PBEsol+SOC run on PrCoGe [P4/nmm], (100) surface, 4.1 Å film finished: work function = 3.18 eV
vdW-DF2 run on Ir3Si [I4/mcm], (101) surface, 4.4 Å film finished: work function = 5.17 eV
PBEsol run on HfAuAl [P-62m], (10-10) face, 11.7 Å slab finished: work function = 4.01 eV
OFR2 run on V3Rh2Pt [P4/mmm], (110) surface, 7.6 Å film finished: work function = 4.69 eV
MS-PBEl run on Ir6Al2B, (111) film, about 9 Å thick (on the ordered crystal's own axes) finished: work function = 5.41 eV
r2SCAN+SOC run on TiRhCu [I4mm], (110) surface, 11.1 Å film finished: work function = 4.46 eV
AM05 run on Y3Pd2Zn [P-3m1], (10-10) surface, 12.8 Å film finished: work function = 2.40 eV
GAM run on ZrAgAl, (001) thin film, with a thickness of about 11 Å, orientation given in the ordered crystal's own axes finished: work function = 3.80 eV